First-principles data

compound	space group	system	method	remark	result
IrNi3	Imm2	-	DFT-r2SCAN	-	V/N 12 Å^3/atom
IrPtSi$_2$	P2$_1$/c, #14	superlattice, 2/2 stacking	DFT-r2SCAN	-	density 12.58 g/cm^3; mean nearest-neighbour distance 2.390 Å; unit-cell edge length a 7.072 Å; cell length b 6.057 Å; unit-cell parameter c 5.466 Å; lattice parameter β (conventional cell) 90.15 deg
PbAt$_2$	-	2D sheet, bilayer, parallel stacking, At over Pb	r2SCAN+rVV10	-	interlayer binding energy E$_b$ of the two sheets 0.201 J/m^2
In2GaAlSb4	Cm	-	PET-OMAD-S (machine-learned potential)	-	V/N 32 Å^3/atom
B2 Mo$_{0.5}$W$_{0.5}$	-	superlattice, 1/1 stacking	WC	-	V/N 16 Å^3/atom
Hg$_2$BiSbAs$_2$	Pc, #7	superlattice, 2/2 stacking	DFT-PBEsol	-	average distance d$_{avg}$ from Sb to the 3 nearest atoms 2.715 Å; average distance d$_{avg}$ from Bi to the 3 nearest atoms 2.823 Å
Sc$_2$NiRuGa$_2$	Pmma, #51	superlattice, 2/2 stacking	DFT-HSE06	-	V/N 16 Å^3/atom
NiIrGe$_2$	Pmc2$_1$, #26	superlattice, 1/1 stacking	DFT-r2SCAN	-	formation energy -0.3 eV/atom
Y$_4$GePTe$_2$	Cmmm, #65	-	DFT-HSE06	-	mean density of states in a window of roughly ±0.4 eV centred on E$_F$ 0.213 states/eV per atom
WIr$_2$Ga	P4/mmm, #123	-	PET-OMat-S (machine-learned potential)	-	V/N 15 Å^3/atom
Rb$_2$SrCaP$_2$	P$\bar{4}$m2, #115	-	BEEF-vdW	-	elastic modulus C$_{33}$ 35.34 GPa; elastic modulus C$_{44}$ 5.21 GPa; maximum zone-centre phonon frequency ω$_{max}$ of the modelled cell 220.4 cm-1; polycrystalline Poisson's ratio ν (Hill average) 0.297; longitudinal sound speed in the polycrystalline material 3.515 km/s; transverse sound velocity v$_t$ of the polycrystalline aggregate 1.888 km/s
Te$_2$Se	-	2D sheet, bilayer, one layer rotated by 180°, Te directly above Te	r2SCAN+rVV10	doubtful	EA 5.4 eV
Zr$_2$Ti$_2$IrCu	Pmm2, #25	superlattice, 2/2 stacking	r2SCAN+SOC	-	mean density of states in a window of roughly ±0.4 eV centred on E$_F$ 0.754 states/eV per atom
PtNi$_4$	I4/m, #87	-	MS-B86bl	-	net magnetization 0.7 μB/atom
NbMo4	I4/m	-	SG4	-	formation energy -0.1 eV/atom
Ca$_2$PdIrIn	Pmmn, #59	superlattice, 2/2 stacking	PET-OMAD-S (machine-learned potential)	-	bulk modulus B 76 GPa